DFT results

| Compound | Symmetry | Theory | Result |
|---|---|---|---|
| Sc2Fe5C4 | Fmmm, #69 | DFT (r2SCAN) | volume 10 Å³/atom |
| Ca12Zn6Al | Im-3, #204 | DFT (r2SCAN) | field gradient Vzz (Ca) 1.42 ×10²¹ V/m²; field gradient's asymmetry (Ca) 0.04; quadrupole coupling size (Ca) 1.40 MHz; highest NQR line (Ca) 0.300 MHz; field gradient Vzz (Zn) 3.98 ×10²¹ V/m²; field gradient's asymmetry (Zn) 0.86 |
| NdIrGe | Pnma, #62 | DFT (r2SCAN) | unscreened plasma energy of free electrons 3.69 eV; least unscreened plasma energy over polarisations 3.20 eV; lowest plasmon 15.80 eV; sunlight absorbed by an opaque piece 44 %; daylight through a 10 nm film 32 %; width of hyperbolic range 0.00 eV |
| Li4Cu3Cr3Sb2O16 | Cm, #8 | r²SCAN+U | volume 10 Å³/atom |